DFT results

Calculations on Ag₂CaGeSi (I4mm) with r2SCAN yield a bulk elastic modulus of 79 GPa. With r2SCAN, we obtain for La3Ni2Sn4 (C2/m) an unscreened free-carrier plasma energy ħω_p of 2.25 eV, a smallest principal Drude plasma energy ħω_p of 1.59 eV, a lowest plasmon frequency of 12.77 eV, a total solar absorptance of an opaque surface of 52 %, a T_vis of a 10 nm film of 31 % and a hyperbolic spectral bandwidth Δ(ħω) of 0.00 eV. Calculations on CsKNpF6 (P-31c) with r²SCAN+U yield a hull distance of 57 meV/atom and a density of 3.91 g/cm^3. Calculations on FeNi (Fd-3m) with r2SCAN yield an absorption cross section per unit volume of a small sphere in water from 400 to 700 nm of 15 μm²/μm³ and an absorption cross section per unit volume of a small sphere in water from 700 to 1350 nm of 5.6 μm²/μm³. Calculations on AgRb₂BrCl₃ (Amm2) with r²SCAN+rVV10 shifted to the HSE06 gap yield a refractive index in the long-wavelength limit of 1.94, a high-frequency dielectric constant of 3.75, an index of refraction at 589 nm of 1.56, a Δn(λ → ∞) of 0.504, a 589 nm birefringence of 0.117 and an E_onset (direct absorption, α = 1/μm) of 1.60 eV. Calculations on Fe₃PuB₄O₁₂ (C2) with r²SCAN+U yield a calculated bandgap of 1.2 eV. Calculations on GaFe₅Ta₂B₂ (P4/mbm) with r2SCAN yield a ħω_p of 1.80 eV, an rms band velocity at the Fermi level of 1.78 ×10⁵ m/s, a ρ0λ product of 30.4 ×10⁻¹⁶ Ω m², a ħω_p,min of 1.43 eV, a maximum plasma energy ħω_p of 2.38 eV and a ρ0λ along the best axis of 18.7 ×10⁻¹⁶ Ω m². With r²SCAN shifted to the HSE06 gap, we obtain for Bi₂PtFeZr₂ (I-42d) an ordinary refractive index at 589 nm of 6.56 and an index of refraction along c at a wavelength of 589 nm of 5.94. Calculations on Mo₂LaGe₂C (P4/mmm) with r2SCAN yield a lanthanum 5d occupation number per atom of 2.1, a lanthanum 4f occupation number per atom of 0.2, a lanthanum 4f band centre (filled states only, Fermi level at zero) of -1.60 eV, a molybdenum 4d occupation number per atom of 5.2, a molybdenum 4d band centre (filled states only, Fermi level at zero) of -2.84 eV and a germanium 4s occupation number per atom of 1.3. Calculations on Ag₃Pd₂Ca₂ (C2/m) with r2SCAN yield a reflectance (λ = 450 nm) of 47 %, a reflectance (λ = 550 nm) of 50 %, a reflectance (λ = 633 nm) of 54 % and a reflectance (λ = 650 nm) of 56 %. With r2SCAN, we obtain for In₃Pt₂Ca₂ (C2/m) a single-crystal elastic constant C46 of -0.1 GPa. Calculations on KBBr₄ (Pmn2₁) with r²SCAN+rVV10 yield a magnitude of e²qQ/h at the B site of 0.050 MHz and a highest NQR transition frequency for B of 0.026 MHz. With r²SCAN+rVV10, we obtain for CsSCN (Pnma) an average partial charge on cesium by Bader partitioning of 0.87 e, an average partial charge on carbon by Bader partitioning of 0.48 e, an average partial charge on nitrogen by Bader partitioning of -1.43 e and an average partial charge on sulfur by Bader partitioning of 0.09 e. Calculations on In₃AgCa₄ (P4/mmm) with r2SCAN yield a partial DOS of Ca 3d states at EF per eV and Ca atom of 0.39, a partial DOS of Ag 4d states at EF per eV and Ag atom of 0.035, a partial DOS of In 5s states at EF per eV and In atom of 0.040 and a partial DOS of In 5p states at EF per eV and In atom of 0.52. Calculations on In₅Pd₆Hf (Cmmm) with r2SCAN yield a Hf-site Vzz of 4.45 ×10²¹ V/m², an asymmetry parameter η of the Hf EFG tensor of 0.61, a magnitude of e²qQ/h at the Hf site of 363 MHz and a highest NQR transition frequency for Hf of 74.7 MHz. Calculations on In₅NiSr (P4/mmm) with r2SCAN yield a ħω_p of 5.45 eV, an rms band velocity at the Fermi level of 8.59 ×10⁵ m/s, a ρ0λ product of 15.1 ×10⁻¹⁶ Ω m², a ħω_p,min of 4.83 eV, a maximum plasma energy ħω_p of 5.74 eV and a ρ0λ along the best axis of 13.7 ×10⁻¹⁶ Ω m². Calculations on RhFeCuO₄ (C222₁) with r²SCAN+U yield a calculated direct band gap of 0.17 eV. Calculations on Ag₆CuMg₅ (Immm) with r2SCAN yield a reflectance (λ = 450 nm) of 76 %, a reflectance (λ = 550 nm) of 63 %, a reflectance (λ = 633 nm) of 73 % and a reflectance (λ = 650 nm) of 76 %. Calculations on Al₃AuPt₄La₂ (P-4m2) with r2SCAN yield a Fermi-level density of states of 0.41 per eV per atom. Calculations on Sc3Ge2 (R-3) with r2SCAN yield a (ρλ)_max (worst transport axis) of 58.5 ×10⁻¹⁶ Ω m². Calculations on C₉H₉CrNO₇ (Cc) with r²SCAN+rVV10 yield a mean atoms-in-molecules (AIM) basin volume for N of 11.5 Å3, a mean atoms-in-molecules (AIM) basin volume for H of 5.9 Å3, a mean atoms-in-molecules (AIM) basin volume for Cr of 8.1 Å3, a mean atoms-in-molecules (AIM) basin volume for C of 9.2 Å3 and a mean atoms-in-molecules (AIM) basin volume for O of 18.3 Å3. With r²SCAN+rVV10, we obtain for TlNa₅Br₆ (C2/m) a Tl-site Vzz of 1.78 ×10²¹ V/m² and an asymmetry parameter η of the Tl EFG tensor of 0.46. Calculations on UMnNa₂Se₄ (P2/m) with r²SCAN shifted to the HSE06 gap yield a refractive index at 29° from [001] at a wavelength of 589 nm of 2.35, a refractive index for 589 nm light polarised at an angle of 10° to the a-axis of 2.69 and a refractive index nb at 589 nm of 2.74. Calculations on SrLaNi2As2 (P-3m1) with r2SCAN yield an arsenic 4s band centre (filled states only, Fermi level at zero) of -10.99 eV, an arsenic 4p occupation number per atom of 4.2 and an arsenic 4p band centre (filled states only, Fermi level at zero) of -3.09 eV.